Computed values

- CuPd2Sn4 in R-3m, +1.8% shear deformation between [0001] and [1-100]: PET-OMAD-S (machine-learned potential) frequency of the lowest Γ-point optical mode (negative values denote imaginary frequencies) 56.42 cm^-1
- InLuMgSc in F-43m: DFT-PBEsol frequency of the lowest Γ-point optical mode (negative values denote imaginary frequencies) 123.5 cm^-1, λep 0.187, electron mean free path (EMFP) at room temperature 7.737 nm
- Hf2TaReS4Se4 in C2/m: rVV10 frequency of the lowest Γ-point optical mode (negative values denote imaginary frequencies) -103.0 cm^-1
- Ir3Rh in Pm-3m: PET-OMat-S (machine-learned potential) frequency of the lowest Γ-point optical mode (negative values denote imaginary frequencies) 130.3 cm^-1
- PtH2Br2 in Cmmm: rVV10 frequency of the lowest Γ-point optical mode (negative values denote imaginary frequencies) 87.51 cm^-1
- AgCl3Na2 in Immm, biaxial ε∥ = +2%, (001) plane: PET-OMat-S+D3(BJ) (machine-learned potential) frequency of the lowest Γ-point optical mode (negative values denote imaginary frequencies) 49.38 cm^-1
- AuMoZr2 in Fm-3m, +3% biaxial strain in (001), no Poisson relaxation: DFT-PBEsol frequency of the lowest Γ-point optical mode (negative values denote imaginary frequencies) 106.4 cm^-1
- IrO4Rb4 in C2/m: DFT-r2SCAN frequency of the lowest Γ-point optical mode (negative values denote imaginary frequencies) 74.34 cm^-1
- Cd3Mg2S4Te in R3m: DFT-r2SCAN frequency of the lowest Γ-point optical mode (negative values denote imaginary frequencies) 28.13 cm^-1
- AlTiZn2 in P4/mmm: HISS+SOC frequency of the lowest Γ-point optical mode (negative values denote imaginary frequencies) 150.9 cm^-1
- CLaSn in P4/nmm: MACE-MPA-0 (machine-learned potential) frequency of the lowest Γ-point optical mode (negative values denote imaginary frequencies) -221.2 cm^-1
- CuNi4Sc in F-43m, under 2 GPa pressure: DFT-PBEsol frequency of the lowest Γ-point optical mode (negative values denote imaginary frequencies) 116.7 cm^-1
- Cs2HfCl6 in Fm-3m: DFT-HSE06 frequency of the lowest Γ-point optical mode (negative values denote imaginary frequencies) 36.14 cm^-1
- S4TeZr in P2/m, +1.8% shear deformation between [100] and [010]: rVV10 frequency of the lowest Γ-point optical mode (negative values denote imaginary frequencies) 39.89 cm^-1
- BaAgAuF6 in C2, +6.75% shear strain between [001] and [010]: SevenNet-l3i5 (machine-learned potential) frequency of the lowest Γ-point optical mode (negative values denote imaginary frequencies) 47.24 cm^-1
- HfNNbSi in R3m: MACE-MPA-0 (machine-learned potential) frequency of the lowest Γ-point optical mode (negative values denote imaginary frequencies) 88.53 cm^-1